Crystal; Case; Functional; Remark; Result
am-InGaZnO₄; "In atom (neighbours O at 2.15, 2.17, 2.18, 2.21, 2.23 and 2.24 Å; nearest metal Zn at 3.07 Å; 6.02 Å from the defect) at an O vacancy holding one H (charge 0; as H on metal; the missing O was bonded to 2 In, 1 Ga and 1 Zn; nearest metals Ga at 2.1 Å, In at 2.2 Å, Zn at 2.3 Å, In at 2.3 Å and Zn at 3.3 Å)"; LAK on r²SCAN geometries; "a learned potential made the glass; the structure isn't a minimum in HSE06; it may ionize in a larger cell; this form is never the stable one in HSE06"; "s-like net spin within the atom's PAW radius 0.003 electrons; p-projected spin density integrated over the atomic PAW sphere 0.001 electrons; on-site d spin population (PAW sphere) 0.000 electrons"
amorphous In-Ga-Zn oxide (In:Ga:Zn = 5:1:6); "O atom (neighbours Zn at 1.95 Å (which has 4 O), Zn at 2.06 Å (4 O), In at 2.14 Å (4 O), In at 2.24 Å (6 O); 2.94 Å from the defect) at an O vacancy (charge +1; the missing O was bonded to 2 In and 1 Ga; nearest metals Ga at 1.6 Å, In at 2.0 Å, Zn at 3.2 Å, Zn at 3.3 Å and In at 3.3 Å)"; LAK on r²SCAN geometries; "a learned potential made the glass; this form is never the stable one in HSE06"; "s-like net spin within the atom's PAW radius 0.003 electrons; p-projected spin density integrated over the atomic PAW sphere 0.059 electrons"
amorphous Ga2O3; "Ga atom (neighbours O at 1.86, 1.87, 1.88 and 1.92 Å; nearest metal Ga at 2.87 Å; 2.36 Å from the defect) at an O vacancy holding two H (charge +1; as one H on metal and a hydroxyl; the missing O was bonded to 3 Ga; nearest metals Ga at 2.0 Å, Ga at 2.2 Å, Ga at 2.6 Å, Ga at 2.7 Å and Ga at 2.9 Å)"; r2SCAN meta-GGA; "a learned potential made the glass; this form is never the stable one in HSE06"; "s-like net spin within the atom's PAW radius 0.011 electrons; p-projected spin density integrated over the atomic PAW sphere 0.010 electrons; on-site d spin population (PAW sphere) 0.007 electrons"